Simulation summary

compound & system & theory & remark & ⁹¹Zr quadrupole coupling constant CQ [MHz] & asymmetry parameter η \\
\hline
m-ZrO2 & H in an interstitial position next to a La dopant on a Zr site, charge -1, spin 1/2, about C1 symmetry, nucleus: Zr with 7 O at 2.04 to 2.26 Å, 3.34 Å from the atom with the most spin & HSE & not checked against measurements; this charge is never the stable one & -26.4 & 0.33 \\